| compound | symmetry | case | functional | remark | result |
|---|---|---|---|---|---|
| 4H-SiC | P6<sub>3</sub>mc | N<sub>C</sub>-Vac<sub>Si</sub> associate, 4H polytype, charge -1, spin 1, on the hexagonal site of C and the quasi-cubic site of Si, about Cs symmetry, nucleus: Si with 4 C at 1.82 to 1.90 Å, 1.82 Å from the atom with the most spin, mean of 2 alike, the lower in isotropic coupling's size of 2 such | DFT-HSE06 | - | atomic spin population (Voronoi partitioning) 0.001 electrons; N<sub>s</sub>↑ − N<sub>s</sub>↓ in the atom's PAW sphere -0.003 electrons; p-projected spin magnetization within the atom's PAW sphere -0.007 electrons; d contribution to the site's PAW-sphere spin magnetisation 0.007 electrons |
| amorphous SiO<sub>2</sub> with 4.1 OH per 100 Å² of surface | - | reaction O-H* + AlMe3 → O-AlMe2* + CH4 (AlMe3 = trimethylaluminium) at a full inhibitor layer of bis(dimethylamino)dimethylsilane (bound by SiMe2(NMe2)2 + H* → SiC4H12N* + C2H7N; 2.1 per nm²), supercell area of 1.45 nm² | r²SCAN+rVV10 | not checked against measurements; one patch of a glass that a learned potential made; the slab has a lower form | energy of the transition state with respect to the separated reactants 0.00 eV; activation barrier from the adsorbed state 1.29 eV; ΔE<sub>TS</sub> = E<sub>TS</sub>(with inhibitor) − E<sub>TS</sub>(without inhibitor), best site on each surface 0.91 eV; reaction energy from the separated reactants to the adsorbed products -1.65 eV; reaction energy to the fully separated products, referenced to the separated reactants -1.73 eV |
| amorphous Ta<sub>2</sub>O<sub>5</sub> with 4.7 OH per 100 Å² of surface | - | HfCl4 adsorbed on a full inhibitor layer of (dimethylamino)trimethylsilane (bound by SiMe3(NMe2) + H* → SiC3H9* + C2H7N; 3.9 per nm²), less one molecule per cell,, lateral cell area 1.27 nm², under 10 Pa of gas | transition-state theory on r²SCAN+rVV10 | not checked against measurements; one patch of a glass that a learned potential made; the slab has a lower form; with estimated vibrations | log10 θ<sub>mol</sub>,eq (fractional, non-reactive) at 250 °C -5.3 |
| isolated Ge adatom on H-passivated Si(111) with one H per top-layer Si atom | - | - | rev-vdW-DF2 | not checked against measurements; it has partly or wholly broken a bond of the surface | E<sub>ad</sub>, free-atom reference (negative for exothermic adsorption) -2.025 eV |
| the reaction CHOH* → COH* + H* on N/Ti-terminated TiN(100) | - | - | rev-vdW-DF2 | not checked against measurements | energy of reaction with all species adsorbed separately 1.08 eV |
| CH<sub>4</sub>N<sub>2</sub>O binding to [Co(H<sub>2</sub>O)<sub>6</sub>]²⁺ in water (giving [Co(CH<sub>4</sub>N<sub>2</sub>O)(H<sub>2</sub>O)<sub>5</sub>]²⁺ + H<sub>2</sub>O) | - | ligand, in any protonation state: urea | r²SCAN-D4/SMD//B3LYP-D4 with no outer waters | the same calculation in ωB97M-V/SMD missed its lab check; the method's mean absolute error on like measurements is 8.8 log units | log10 of the stability constant at 25 °C 0.8 |
| pristine Mo(110) | - | Mo(CO)6 adsorbed on a full inhibitor layer of (dimethylamino)trimethylsilane (bound by SiMe3(NMe2) → SiC5H14N* + ½ H2; 2.0 per nm²), less one molecule per cell,, lateral cell area 1.54 nm², under 10 Pa of gas | transition-state theory on optB88-vdW//r²SCAN+rVV10 | not checked against measurements; the adsorbed molecule has taken so much charge that it has all but reacted; with estimated vibrations | log10 θ<sub>mol</sub>,eq (fractional, non-reactive) at 250 °C 0.0 |
| AlMe2Cl adsorbed on bare NiSi(010), in the setting Pnma, whose b is the shortest axis | - | 0.89 intact molecules per nm² | r²SCAN+rVV10 | the thin slab distorts; the surface is metastable, as it has a lower form; at best metastable, as a reacted form is lower in r2SCAN+rVV10 | shortest bond from adsorbate Al to surface Ni 2.43 Å; shortest bond from adsorbate Cl to surface Si 2.23 Å; shortest bond from adsorbate C to surface Ni 2.23 Å; largest-magnitude change in Al-Cl bond length on adsorption (signed) 0.346 Å; largest-magnitude change in Al-C bond length on adsorption (signed) 0.108 Å |
| aqueous cleavage of the Si-O bond of Si(OPO(OH)2)(OSiH3)2-OSiH3 (a cluster model of SiO2) by HF | - | 3 extra explicit H2O, [etchant] = 1 M, associative pathway | ωB97M-V/SMD//B3LYP-D4 | this method missed its lab check | ΔG(separated reactants → product complex) at 25 °C -11.4 kJ mol⁻¹ |
| electron-impact ion-pair formation from gas-phase GaFBr giving GaBr⁺ and F⁻ | - | - | B2GP-PLYP-D3(BJ)//ωB97X-D3(BJ) | not checked against measurements | reaction threshold energy from thermochemistry at 0 K 9.33 eV |
| tetragonal ZrO<sub>2</sub> in P42/nmc with Gd at 12.5% and Si at 6.25% of the cation sites and O vacancies at 3.12% of the O sites for charge neutrality | - | zero pressure, one Zr<sub>26</sub>Gd<sub>4</sub>Si<sub>2</sub>O<sub>62</sub> SQS | r²SCAN+rVV10 | not checked against measurements; the tetragonal cell is distorted, and is tetragonal only on average | smallest pseudocubic lattice constant 5.102 Å; length of the middle pseudocubic axis 5.155 Å; longest pseudocubic lattice constant 5.158 Å |
| decomposition of adsorbed CHCHCCO to adsorbed C<sub>2</sub>H<sub>2</sub> and adsorbed CCO on the Cu(111) surface | - | - | harmonic transition-state theory on r²SCAN+rVV10//rev-vdW-DF2 | the same calculation in rev-vdW-DF2 missed its lab check on barriers | log10 of the forward rate constant in s⁻¹ at 200 °C 0.2; log10 of the forward rate constant in s⁻¹ at 300 °C 2.4; log10 of the forward rate constant in s⁻¹ at 400 °C 3.9; log10 of the reverse reaction rate per site in s⁻¹ at unit coverages and 300 °C 2.2 |
| As<sub>2</sub>Se<sub>3</sub> | C2/m | point defect Ru<sub>i</sub> | r²SCAN+rVV10 | - | ruthenium Bader net charge at a total defect charge of +2 0.38 e; ruthenium Bader net charge at a total defect charge of 0 0.23 e |
| clean Cu<sub>2</sub>O(111) | - | ordered monolayer of the thiol C4H10S (R-SH → RS* + H*, R = butyl, H* on a surface anion), grafting density 3.23 molecules/nm², 1 per simulation cell | rev-vdW-DF2 | not checked against measurements; a non-stoichiometric surface may be more stable; includes a rearrangement of the surface | monolayer formation energy per molecule from the uncoated substrate and the vapor (negative values favorable) -1.98 eV; reaction energy per unit area relative to the uncoated surface and gas-phase molecules (negative = favorable) -6.4 eV/nm² |
| N DB with three Ga back bonds near the Al<sub>2</sub>O<sub>3</sub>/(0001) GaN interface | - | 1.0 Å into the GaN from interface 2, the N face, (000-1), of GaN against Al2O3, total charge 0, reaction: N• + H2 → N-H + H | HISS + transition-state theory with a kT/h prefactor | one path at one site in one model; not checked against measurements | log10 of the ZPE-corrected reverse rate constant in s⁻¹ at 125 °C 6.5; log10 of the ZPE-corrected reverse rate constant in s⁻¹ at 400 °C 9.3 |
| Al/V co-substituted Pca2₁ HfO<sub>2</sub> (Al on 6.25% of cation sites, V on 6.25% of cation sites) | - | zero external stress, one Hf<sub>28</sub>Al<sub>2</sub>V<sub>2</sub>O<sub>64</sub> SQS supercell, one domain, index 1 for the long axis and 3 for the polar axis, pointing along P relative to fluorite | DFT-r2SCAN | not checked against measurements | C44 81 GPa; C55 26 GPa; C66 76 GPa |